Calculated properties

## nitrogen-on-oxygen substitutional defect in InGaZnO4 (amorphous, 270 K/ps cooling), O site coordinated by one Ga (1.90 Å), two Zn (1.98, 2.05 Å) and one In (2.19 Å) in the pristine host
HSE results
remark: a learned potential made the glass; not checked against measurements, and a related check on crystals missed; a single hole may be bound too weakly; one site in one model
(0/+1) defect level below the bottom of the conduction band: 0.80 eV
(-1/0) defect level below the bottom of the conduction band: 0.84 eV
(0/+1) defect level above the top of the valence band: 1.82 eV
(-1/0) defect level above the top of the valence band: 1.79 eV